Calculated properties

| Compound | Space group | System | Method | Remark | Result | measured |
|---|---|---|---|---|---|---|
| In<sub>7</sub>AlN<sub>7</sub>As | Pm, monoclinic | - | DFT (PBEsol) | - | volume 16.0 Å³ per atom | - |
| tetragonal ZrO<sub>2</sub> | - | +3% biaxial strain in the (110) plane, other dimensions held | DFT-LDA | - | calculated smallest direct gap 3.890 eV | ZrO2 (tetragonal, P42/nmc): smallest direct gap = 5.87 eV (film, nanostructure, 5 nm layers in Al2O3 nanolaminate, Al2O3 absorption subtracted, optical transmission and reflection) |
| Al<sub>4</sub>SnSiO<sub>10</sub> | Amm2, orthorhombic | - | SevenNet-0+D3(BJ) (machine-learned potential) | - | lowest optical phonon at the zone centre (negative if imaginary) 135.2 cm⁻¹ | - |
| chalcopyrite-type ZnGeP<sub>2</sub> | - | - | WC | - | calculated band gap 1.07 eV | band gap = 2.2 eV (chalcopyrite, 298 K) |
| Mg<sub>2</sub>Zn<sub>3</sub>O<sub>5</sub> | Imm2, orthorhombic | +0.5% biaxial strain in the (001) plane | rigid-ion Morse (force field) | - | energy relative to the unstrained cell 0.127 meV/atom; mean in-plane stress, positive in tension 0.336 GPa | - |
| Na<sub>2</sub>ZnO<sub>2</sub> | P2<sub>1</sub>/c, monoclinic | - | DFT (PBE) | - | energy of formation -1.38 eV per atom | Na2ZnO2 (phase not stated): formation enthalpy = -188 kcal/mol (298 K) |
| B-Nb<sub>2</sub>O<sub>5</sub> | C2/c, monoclinic | - | DFT (PBE) | - | shortest distance from Nb to its first shell of neighbours 1.806 Å; longest distance from Nb to its first shell of neighbours 2.245 Å | - |
| In<sub>2</sub>SeS | R3m, rhombohedral | +1.5% biaxial strain in the (0001) plane | HSE06@PBE | - | calculated smallest direct gap 0.748 eV | - |
| Cu6GaBi | Pmm2 | - | PET-OMat-S (machine-learned potential) | - | bulk modulus 95 GPa | - |
| Ni3Au3Al2 | R3m | at 20 GPa | DFT (PBEsol) | - | volume 12.6 Å³ per atom | - |
| NaLi<sub>2</sub>F<sub>3</sub> | Immm, orthorhombic | at 4.5 GPa | PW91 | - | calculated band gap 7.70 eV | - |
| CaCuO<sub>2</sub> | P4/mmm, tetragonal | - | WC | - | elastic Debye temperature 576.4 K | - |
| SnGeSi<sub>2</sub>O<sub>8</sub> | Imm2, orthorhombic | +2% biaxial strain in the (010) plane, other dimensions held | HSE06 hybrid DFT | - | calculated smallest direct gap 3.918 eV | - |
| KYInTaO<sub>6</sub> | P4mm, tetragonal | - | DFT-LDA | doubtful | hole mass (harmonic mean over directions) 1.642 m_e | - |
| B<sub>6</sub>N<sub>5</sub>P | R3, rhombohedral | -1.2% biaxial strain in the (0001) plane | DFT (PBEsol) | - | volume 6.7 Å³ per atom | - |
| AlInB<sub>2</sub>Sb<sub>4</sub> | P222, orthorhombic | - | DFT (PBEsol) | - | density 6.556 g/cm³; mean distance to the nearest neighbour 2.511 Å; lattice constant a 3.280 Å; lattice constant b 6.701 Å; lattice constant c 7.497 Å; mean distance from the B site to its 6 nearest neighbours 2.677 Å | - |